crystal	symmetry	system	functional	remark	isotropic ¹¹B hyperfine coupling constant [MHz]	A_dip(¹¹B) (A∥ = A_iso + 2A_dip) [MHz]	¹¹B quadrupolar coupling constant C_Q [MHz]	spin-up minus spin-down electron count in the atom's Voronoi cell [electrons]
boron nitride	F-43m	pair made of the B vacancy and a H interstitial, charge +1, spin 3/2, about C3v symmetry, nucleus: B with 4 N at 1.53 to 1.57 Å, 1.53 Å from the atom with the most spin, mean of 3 alike	DD-PBE0 on HSE06 geometries	a state with opposed spins is lower; not HSE06's ground state	-7.29	1.08	0.36	-0.004